First-principles data

Within DFT-r2SCAN, Cs1 F6 K1 Si1 (space group No. 149) is found to have an electron effective mass in the ab plane of 0.64 m₀ and an effective electron mass in the c direction of 0.62 m₀.
glaserite-type K3NaMo2O8 (space group No. 164) was studied in DFT-r2SCAN, where its electron effective mass in the ab plane equals 5.1 m₀ and its effective electron mass in the c direction equals 20 m₀.